Relaxed structures from a DFT study of interstitial Ti at the 30° Shockley partial in Ge (Fd-3m)

They can include metastable forms and reference structures, such as a clean host or a free molecule. Learned potentials proposed many of the starting structures, and made any amorphous part.

The defect in the dipole's cell (Ge576Ti, charge +1, net moment 3 μB), relaxed in r2SCAN:
577
Lattice="21.4749 -19.7064 0.976 20.3655 19.7064 -0.8394 0 0 16.0607" pbc="T T T"
Ge 12.514 9.422 -0.337
Ge 28.764 10.265 -0.287
Ge 17.222 6.145 -0.162
Ge 26.482 6.962 -0.192
Ge 26.469 9.412 -0.197
Ge 14.854 10.233 -0.216
Ge 14.882 12.702 -0.192
Ge 21.937 2.858 -0.053
Ge 17.277 3.687 -0.093
Ge 24.238 3.684 -0.082
Ge 24.179 6.137 -0.136
Ge 19.542 6.959 -0.132
Ge 19.524 9.416 -0.148
Ge 21.844 10.234 -0.145
Ge 21.852 12.692 -0.114
Ge 17.221 13.513 -0.125
Ge 24.166 13.513 -0.142
Ge 24.205 15.97 -0.075
Ge 17.284 15.974 -0.048
Ge 19.624 16.805 -0.023
Ge 19.742 -0.417 0.086
Ge 15.198 0.407 0.073
Ge 22.04 0.403 0.062
Ge 12.934 -0.426 0.154
Ge 12.969 -2.897 0.287
Ge 26.887 -2.868 0.266
Ge 29.328 -6.951 0.424
Ge 10.747 -6.298 0.461
Ge 31.663 -6.096 0.526
Ge 10.74 -3.892 0.46
Ge 31.668 -3.6 0.461
Ge 8.408 -7.012 0.583
Ge 6.14 -2.893 0.702
Ge 34.041 -2.848 0.87
Ge 6.203 -0.408 0.878
Ge 3.947 0.428 0.977
Ge 41.3 -0.429 1.109
Ge 39.017 0.412 1.166
Ge 4.234 2.886 1.203
Ge 34.272 -0.401 1.328
Ge 6.603 3.687 1.283
Ge 6.649 6.154 1.369
Ge 34.572 3.759 1.478
Ge 34.601 6.193 1.524
Ge 8.997 6.94 1.581
Ge 29.914 7.044 1.598
Ge 11.346 10.268 1.641
Ge 32.271 2.985 1.699
Ge 13.711 6.137 1.747
Ge 29.941 9.481 1.693
Ge 9.599 -0.651 1.795
Ge 11.434 2.812 1.754
Ge 13.753 3.672 1.832
Ge 27.643 6.144 1.808
Ge 16.039 6.959 1.829
Ge 16.029 9.422 1.807
Ge 25.31 10.228 1.819
Ge 25.312 12.678 1.845
Ge 18.455 2.863 1.939
Ge 25.408 2.861 1.925
Ge 20.768 3.68 1.943
Ge 27.703 3.69 1.856
Ge 20.709 6.136 1.884
Ge 23.021 6.955 1.873
Ge 23 9.409 1.859
Ge 18.357 10.236 1.855
Ge 18.375 12.697 1.887
Ge 20.701 13.516 1.903
Ge 30.08 -0.405 2.006
Ge 25.545 0.405 2.014
Ge 20.754 15.974 1.978
Ge 23.076 16.806 1.957
Ge 16.285 -0.417 2.135
Ge 23.245 -0.421 2.059
Ge 11.748 0.385 2.134
Ge 18.584 0.409 2.092
Ge 18.774 -16.822 2.186
Ge 21.094 -15.987 2.17
Ge 21.148 -13.529 2.244
Ge 21.065 -3.69 2.209
Ge 16.421 -2.872 2.225
Ge 23.378 -2.874 2.213
Ge 16.536 -12.684 2.297
Ge 23.472 -12.708 2.263
Ge 16.529 -10.234 2.33
Ge 23.482 -10.247 2.296
Ge 18.84 -9.417 2.292
Ge 25.812 -9.434 2.344
Ge 18.813 -6.962 2.279
Ge 25.797 -6.97 2.323
Ge 14.174 -6.159 2.346
Ge 21.126 -6.146 2.268
Ge 14.128 -3.705 2.292
Ge 28.081 -3.685 2.318
Ge 32.24 0.622 2.31
Ge 28.126 -6.151 2.404
Ge 9.581 -3.007 2.434
Ge 30.403 -2.83 2.394
Ge 30.493 -10.28 2.511
Ge 11.9 -9.452 2.455
Ge 11.883 -7.013 2.481
Ge 32.843 -6.952 2.57
Ge 7.252 -6.212 2.611
Ge 7.276 -3.775 2.655
Ge 35.193 -6.17 2.78
Ge 7.577 0.376 2.802
Ge 35.242 -3.704 2.862
Ge 37.611 -2.902 2.944
Ge 2.833 -0.428 2.978
Ge 0.549 0.414 3.038
Ge 37.902 -0.443 3.167
Ge 35.643 0.388 3.256
Ge 7.801 2.824 3.272
Ge 35.712 2.873 3.422
Ge 33.45 7.026 3.53
Ge 31.057 3.854 3.636
Ge 10.176 6.081 3.625
Ge 31.026 6.315 3.606
Ge 10.172 3.585 3.687
Ge 12.51 6.938 3.726
Ge 12.515 9.423 3.679
Ge 28.78 10.248 3.733
Ge 26.496 6.97 3.827
Ge 26.474 9.421 3.817
Ge 14.851 10.239 3.802
Ge 14.874 12.711 3.83
Ge 14.948 2.856 3.885
Ge 28.841 2.866 3.868
Ge 17.27 3.68 3.924
Ge 24.248 3.682 3.931
Ge 17.215 6.139 3.854
Ge 24.191 6.137 3.879
Ge 19.537 6.956 3.882
Ge 19.523 9.415 3.865
Ge 21.843 10.234 3.869
Ge 21.859 12.693 3.898
Ge 17.214 13.516 3.898
Ge 24.177 13.514 3.87
Ge 24.226 15.973 3.934
Ge 28.893 0.398 3.992
Ge 21.945 2.86 3.96
Ge 17.269 15.977 3.98
Ge 19.607 16.805 4
Ge 19.791 -0.413 4.089
Ge 26.626 -0.426 4.076
Ge 15.073 0.404 4.122
Ge 22.09 0.406 4.065
Ge 22.224 -16.82 4.17
Ge 17.648 -15.988 4.222
Ge 24.563 -15.988 4.195
Ge 17.593 -3.692 4.233
Ge 24.554 -3.701 4.245
Ge 19.896 -2.868 4.205
Ge 12.765 -0.452 4.233
Ge 17.692 -13.532 4.271
Ge 24.623 -13.527 4.275
Ge 20.002 -12.7 4.262
Ge 26.962 -12.715 4.342
Ge 19.996 -10.241 4.296
Ge 15.369 -9.415 4.345
Ge 22.316 -9.426 4.3
Ge 15.346 -6.964 4.342
Ge 22.291 -6.969 4.285
Ge 24.613 -6.158 4.314
Ge 17.653 -6.145 4.288
Ge 12.971 -2.899 4.309
Ge 26.869 -2.872 4.284
Ge 13.068 -10.253 4.436
Ge 26.986 -10.246 4.366
Ge 29.333 -6.95 4.439
Ge 29.326 -9.434 4.489
Ge 10.698 -6.167 4.484
Ge 31.673 -6.099 4.537
Ge 10.682 -3.705 4.492
Ge 31.686 -3.604 4.472
Ge 8.404 -7.011 4.601
Ge 6.184 -2.924 4.708
Ge 6.401 -0.458 4.824
Ge 34.081 -2.869 4.872
Ge 4.099 0.407 4.941
Ge 32.306 0.538 4.869
Ge 34.477 -0.437 5.248
Ge 41.23 -0.429 5.17
Ge 38.943 0.41 5.242
Ge 4.257 2.876 5.207
Ge 6.617 3.679 5.278
Ge 6.658 6.149 5.373
Ge 34.632 3.75 5.463
Ge 34.705 6.256 5.547
Ge 32.295 2.857 5.591
Ge 9.003 6.939 5.59
Ti 32.293 5.414 5.654
Ge 29.907 7.043 5.744
Ge 29.944 9.475 5.734
Ge 11.345 10.27 5.657
Ge 11.403 2.794 5.784
Ge 13.7 6.125 5.767
Ge 27.638 6.145 5.835
Ge 16.032 6.95 5.845
Ge 16.026 9.416 5.82
Ge 25.308 10.226 5.835
Ge 30.243 -0.386 5.924
Ge 13.736 3.654 5.853
Ge 27.693 3.696 5.87
Ge 20.709 6.137 5.896
Ge 23.02 6.954 5.884
Ge 22.998 9.408 5.873
Ge 18.357 10.23 5.869
Ge 18.38 12.692 5.898
Ge 25.306 12.675 5.867
Ge 20.706 13.515 5.914
Ge 18.46 2.864 5.95
Ge 25.402 2.861 5.951
Ge 20.77 3.681 5.955
Ge 20.763 15.973 5.984
Ge 23.087 16.807 5.963
Ge 16.322 -0.418 6.099
Ge 23.219 -0.42 6.109
Ge 18.612 0.41 6.073
Ge 25.51 0.406 6.082
Ge 18.761 -16.823 6.216
Ge 21.085 -15.987 6.194
Ge 21.064 -3.689 6.227
Ge 16.426 -2.873 6.232
Ge 23.374 -2.874 6.231
Ge 21.139 -13.528 6.267
Ge 23.465 -12.702 6.283
Ge 16.628 -12.65 6.316
Ge 16.53 -10.202 6.35
Ge 23.482 -10.241 6.313
Ge 18.849 -9.408 6.311
Ge 18.814 -6.955 6.3
Ge 25.804 -6.963 6.337
Ge 21.127 -6.144 6.287
Ge 14.134 -3.708 6.313
Ge 28.096 -3.669 6.328
Ge 11.573 0.359 6.257
Ge 11.897 -9.453 6.444
Ge 25.813 -9.428 6.362
Ge 11.886 -7.016 6.443
Ge 14.18 -6.161 6.355
Ge 28.136 -6.14 6.415
Ge 30.432 -2.818 6.4
Ge 30.494 -10.282 6.525
Ge 32.837 -6.95 6.592
Ge 7.244 -6.218 6.634
Ge 9.548 -2.997 6.583
Ge 7.253 -3.783 6.705
Ge 35.183 -6.164 6.808
Ge 35.227 -3.694 6.905
Ge 2.901 -0.425 6.934
Ge 7.391 0.414 6.926
Ge 37.587 -2.891 6.973
Ge 0.615 0.415 7.007
Ge 37.748 -0.422 7.238
Ge 9.528 -0.645 7.258
Ge 7.765 2.847 7.306
Ge 35.445 0.443 7.359
Ge 35.664 2.908 7.483
Ge 10.167 6.086 7.644
Ge 33.462 7.069 7.638
Ge 10.153 3.592 7.708
Ge 31.156 3.664 7.714
Ge 12.505 6.939 7.743
Ge 12.514 9.422 7.693
Ge 28.764 10.26 7.747
Ge 31.102 6.216 7.797
Ge 26.477 6.964 7.844
Ge 26.467 9.413 7.832
Ge 14.854 10.234 7.815
Ge 14.882 12.703 7.839
Ge 14.963 2.855 7.896
Ge 28.855 2.893 7.873
Ge 17.277 3.687 7.937
Ge 17.222 6.145 7.868
Ge 24.175 6.137 7.896
Ge 19.543 6.958 7.897
Ge 19.524 9.416 7.881
Ge 21.844 10.234 7.885
Ge 21.852 12.692 7.916
Ge 17.221 13.514 7.905
Ge 24.167 13.513 7.888
Ge 29.069 0.444 7.954
Ge 21.936 2.858 7.978
Ge 24.238 3.684 7.951
Ge 17.283 15.975 7.984
Ge 24.205 15.97 7.955
Ge 19.623 16.806 8.008
Ge 19.743 -0.415 8.117
Ge 26.76 -0.414 8.06
Ge 15.198 0.407 8.103
Ge 22.041 0.404 8.094
Ge 22.239 -16.82 8.179
Ge 17.624 -15.99 8.246
Ge 24.576 -15.99 8.199
Ge 19.889 -2.868 8.223
Ge 12.933 -0.426 8.184
Ge 17.681 -13.532 8.336
Ge 24.629 -13.529 8.283
Ge 19.996 -12.701 8.288
Ge 19.998 -10.241 8.315
Ge 22.318 -9.423 8.317
Ge 22.299 -6.964 8.301
Ge 17.644 -6.141 8.307
Ge 24.622 -6.149 8.328
Ge 17.586 -3.686 8.251
Ge 24.565 -3.689 8.258
Ge 12.969 -2.897 8.318
Ge 26.889 -2.867 8.297
Ge 26.969 -12.723 8.351
Ge 26.988 -10.252 8.38
Ge 15.369 -9.41 8.376
Ge 15.337 -6.961 8.363
Ge 13.052 -10.204 8.456
Ge 29.325 -9.435 8.503
Ge 29.327 -6.951 8.456
Ge 10.746 -6.298 8.493
Ge 10.74 -3.891 8.49
Ge 31.668 -3.599 8.497
Ge 8.408 -7.015 8.615
Ge 31.663 -6.095 8.558
Ge 6.141 -2.893 8.733
Ge 34.039 -2.838 8.908
Ge 6.203 -0.408 8.908
Ge 3.947 0.428 9.006
Ge 41.298 -0.429 9.14
Ge 39.014 0.413 9.202
Ge 4.234 2.886 9.234
Ge 6.603 3.688 9.313
Ge 34.261 -0.389 9.377
Ge 6.649 6.155 9.399
Ge 34.571 3.767 9.528
Ge 34.6 6.202 9.596
Ge 8.997 6.94 9.611
Ge 29.942 9.481 9.728
Ge 11.347 10.268 9.671
Ge 9.599 -0.651 9.824
Ge 11.434 2.812 9.784
Ge 32.272 3 9.766
Ge 13.711 6.137 9.777
Ge 27.63 6.146 9.844
Ge 29.904 7.044 9.778
Ge 16.029 9.422 9.837
Ge 13.753 3.672 9.862
Ge 27.702 3.695 9.896
Ge 20.707 6.136 9.915
Ge 16.039 6.958 9.859
Ge 23.018 6.955 9.906
Ge 22.999 9.409 9.889
Ge 18.358 10.236 9.885
Ge 25.31 10.228 9.85
Ge 18.376 12.697 9.917
Ge 25.312 12.678 9.875
Ge 20.701 13.516 9.933
Ge 30.09 -0.396 10.049
Ge 25.547 0.406 10.048
Ge 18.455 2.863 9.969
Ge 25.409 2.861 9.958
Ge 20.767 3.68 9.974
Ge 20.755 15.974 10.007
Ge 23.076 16.805 9.987
Ge 23.247 -0.42 10.09
Ge 18.584 0.41 10.122
Ge 18.772 -16.821 10.226
Ge 21.093 -15.987 10.202
Ge 21.067 -3.689 10.24
Ge 23.379 -2.873 10.244
Ge 16.285 -0.416 10.165
Ge 11.748 0.385 10.165
Ge 21.148 -13.528 10.283
Ge 16.536 -12.679 10.348
Ge 23.472 -12.708 10.296
Ge 23.483 -10.246 10.327
Ge 18.842 -9.414 10.325
Ge 18.814 -6.96 10.311
Ge 21.128 -6.145 10.3
Ge 14.128 -3.703 10.324
Ge 28.083 -3.682 10.35
Ge 16.422 -2.871 10.257
Ge 16.531 -10.23 10.368
Ge 25.812 -9.432 10.375
Ge 25.798 -6.969 10.354
Ge 14.174 -6.155 10.381
Ge 28.127 -6.148 10.435
Ge 30.404 -2.824 10.428
Ge 32.24 0.638 10.389
Ge 30.493 -10.28 10.541
Ge 11.898 -9.44 10.5
Ge 11.881 -7.004 10.517
Ge 9.581 -3.007 10.464
Ge 32.843 -6.953 10.601
Ge 7.253 -6.214 10.643
Ge 7.276 -3.776 10.686
Ge 35.192 -6.168 10.811
Ge 7.578 0.377 10.832
Ge 35.24 -3.701 10.896
Ge 37.61 -2.9 10.976
Ge 2.834 -0.428 11.007
Ge 0.55 0.414 11.068
Ge 37.897 -0.442 11.201
Ge 35.641 0.396 11.298
Ge 7.801 2.824 11.302
Ge 35.708 2.881 11.479
Ge 33.436 7.02 11.609
Ge 10.172 3.585 11.717
Ge 31.094 3.881 11.73
Ge 10.176 6.081 11.655
Ge 31.104 6.286 11.742
Ge 12.515 9.422 11.709
Ge 12.511 6.938 11.757
Ge 26.473 9.421 11.847
Ge 14.852 10.238 11.832
Ge 28.782 10.246 11.772
Ge 14.947 2.856 11.915
Ge 28.866 2.885 11.898
Ge 17.214 6.139 11.885
Ge 24.187 6.137 11.911
Ge 19.536 6.956 11.913
Ge 26.489 6.971 11.865
Ge 19.523 9.415 11.895
Ge 21.843 10.234 11.9
Ge 14.875 12.71 11.858
Ge 21.859 12.693 11.928
Ge 17.214 13.515 11.928
Ge 24.177 13.514 11.901
Ge 28.901 0.414 12.028
Ge 21.945 2.86 11.991
Ge 17.27 3.68 11.955
Ge 24.247 3.682 11.964
Ge 17.27 15.976 12.009
Ge 24.226 15.973 11.964
Ge 19.608 16.805 12.03
Ge 19.791 -0.413 12.119
Ge 26.636 -0.418 12.109
Ge 22.089 0.407 12.095
Ge 22.224 -16.82 12.202
Ge 24.563 -15.988 12.226
Ge 19.896 -2.868 12.236
Ge 15.072 0.404 12.153
Ge 17.643 -15.98 12.256
Ge 17.682 -13.524 12.329
Ge 24.624 -13.527 12.306
Ge 19.996 -12.7 12.298
Ge 19.997 -10.242 12.329
Ge 22.317 -9.425 12.331
Ge 22.293 -6.967 12.317
Ge 24.615 -6.155 12.345
Ge 17.653 -6.145 12.32
Ge 17.594 -3.692 12.264
Ge 24.558 -3.697 12.276
Ge 12.97 -2.898 12.341
Ge 26.873 -2.866 12.316
Ge 12.765 -0.451 12.264
Ge 26.963 -12.715 12.372
Ge 26.986 -10.245 12.397
Ge 15.371 -9.415 12.384
Ge 15.347 -6.965 12.374
Ge 13.073 -10.257 12.468
Ge 29.326 -9.433 12.519
Ge 29.334 -6.95 12.469
Ge 10.697 -6.163 12.521
Ge 10.681 -3.702 12.525
Ge 31.687 -3.604 12.503
Ge 8.404 -7.012 12.634
Ge 31.673 -6.098 12.567
Ge 6.184 -2.923 12.738
Ge 34.077 -2.862 12.903
Ge 6.401 -0.457 12.854
Ge 4.1 0.407 12.97
Ge 32.312 0.63 12.955
Ge 41.232 -0.429 13.2
Ge 4.257 2.876 13.237
Ge 34.452 -0.429 13.278
Ge 38.947 0.411 13.272
Ge 6.617 3.679 13.308
Ge 6.659 6.149 13.403
Ge 34.589 3.777 13.503
Ge 32.297 2.983 13.627
Ge 34.602 6.213 13.583
Ge 9.004 6.938 13.621
Ge 11.345 10.269 13.687
Ge 11.403 2.795 13.814
Ge 13.7 6.125 13.798
Ge 29.946 7.021 13.772
Ge 29.944 9.459 13.77
Ge 13.736 3.654 13.883
Ge 27.698 3.702 13.9
Ge 20.708 6.137 13.927
Ge 27.656 6.154 13.861
Ge 16.031 6.95 13.875
Ge 23.018 6.955 13.916
Ge 16.026 9.415 13.85
Ge 22.998 9.408 13.903
Ge 18.357 10.23 13.9
Ge 25.308 10.225 13.867
Ge 18.38 12.691 13.928
Ge 25.306 12.675 13.898
Ge 20.706 13.514 13.944
Ge 30.265 -0.373 13.952
Ge 18.46 2.863 13.981
Ge 25.407 2.864 13.981
Ge 20.77 3.681 13.986
Ge 20.763 15.973 14.015
Ge 23.088 16.807 13.993
Ge 16.322 -0.419 14.13
Ge 23.219 -0.42 14.138
Ge 18.612 0.41 14.104
Ge 25.509 0.409 14.111
Ge 18.761 -16.821 14.246
Ge 21.085 -15.986 14.225
Ge 21.141 -13.527 14.297
Ge 16.54 -12.681 14.347
Ge 23.466 -12.702 14.313
Ge 23.483 -10.241 14.343
Ge 18.842 -9.415 14.341
Ge 18.812 -6.961 14.33
Ge 21.125 -6.146 14.317
Ge 14.134 -3.71 14.344
Ge 21.063 -3.69 14.258
Ge 16.426 -2.874 14.263
Ge 23.374 -2.874 14.262
Ge 11.573 0.36 14.288
Ge 16.531 -10.232 14.379
Ge 25.814 -9.426 14.392
Ge 25.806 -6.961 14.368
Ge 14.179 -6.163 14.386
Ge 28.138 -6.136 14.445
Ge 28.101 -3.665 14.359
Ge 30.435 -2.808 14.427
Ge 11.897 -9.458 14.477
Ge 11.887 -7.021 14.475
Ge 30.494 -10.282 14.555
Ge 32.837 -6.951 14.62
Ge 9.547 -2.995 14.615
Ge 7.243 -6.216 14.664
Ge 7.252 -3.781 14.735
Ge 35.184 -6.165 14.836
Ge 35.228 -3.697 14.928
Ge 37.589 -2.892 15.002
Ge 2.902 -0.426 14.964
Ge 0.617 0.415 15.036
Ge 7.391 0.414 14.957
Ge 9.528 -0.644 15.29
Ge 37.752 -0.424 15.264
Ge 7.764 2.847 15.336
Ge 35.452 0.441 15.375
Ge 35.666 2.907 15.49
Ge 33.44 7.016 15.609
Ge 10.153 3.592 15.739
Ge 31.153 3.691 15.712
Ge 10.167 6.085 15.675
Ge 31.153 6.153 15.71
Ge 12.505 6.939 15.773
Ge 14.963 2.855 15.927
Ge 28.865 2.887 15.9
Ge 29.063 0.439 15.971
Ge 26.757 -0.416 16.087
Ge 22.24 -16.82 16.208
Ge 24.577 -15.99 16.23
Ge 17.623 -15.985 16.273
Ge 17.673 -13.526 16.337
Ge 24.631 -13.529 16.312
Ge 19.989 -12.702 16.312
Ge 19.997 -10.244 16.342
Ge 22.317 -9.424 16.347
Ge 22.298 -6.965 16.33
Ge 17.641 -6.146 16.336
Ge 17.585 -3.691 16.281
Ge 24.564 -3.691 16.288
Ge 19.887 -2.871 16.252
Ge 26.97 -12.723 16.381
Ge 26.988 -10.252 16.41
Ge 15.364 -9.424 16.396
Ge 15.335 -6.973 16.391
Ge 24.621 -6.15 16.358
Ge 13.055 -10.243 16.479
Ge 29.325 -9.435 16.533
